ZnCd₂O₃ (Cmc2₁)
functional: SevenNet-0+D3(BJ) (machine-learned potential)
arithmetic mean of the Voigt and Reuss shear moduli: 22.13 GPa
Hill Young's modulus E_H: 62.27 GPa
max. Γ phonon freq. (computed cell): 506.3 cm^-1
enthalpy of mixing ΔH_mix from the P63mc end members ZnO and CdO: -1.565 meV/atom
Poisson's ratio (Hill): 0.407
aggregate compressional wave velocity V_P: 4.752 km s⁻¹

Ti₂Pd₂GeSi (R3m), (0001) biaxial strain, ε_∥ = +2.4%, ε_⊥ = 0
functional: r2SCAN
remark: without LO-TO splitting
highest phonon wavenumber at q = 0 (without LO–TO splitting): 304 cm^-1

CoRh₂Pt (I-4m2)
functional: HSE06
remark: doubtful: the result may have an error that comes from the set-up or the analysis; without LO-TO splitting
highest phonon wavenumber at q = 0 (without LO–TO splitting): 241 cm^-1

ScNbCr4 (F-43m)
functional: LDA
V/N: 13.4 Å³/atom

Pb₇SnTe₈ (P4/mmm)
functional: r2SCAN0
remark: doubtful: the k-mesh, or the interpolation on it, may be too coarse
computed direct gap E_g,dir: 1.591 eV

K6B2AsP3 (P1)
functional: HSE06
computed direct gap E_g,dir: 2.547 eV

monoclinic Cu2GeS3 (Cc), +1.5% biaxial strain in the (001) plane, other dimensions held
functional: PBEsol
remark: without LO-TO splitting
highest phonon wavenumber at q = 0 (without LO–TO splitting): 370 cm^-1

AuCu₂SbS₄ (I-42m)
functional: HSE06
E_form: -0.20 eV per atom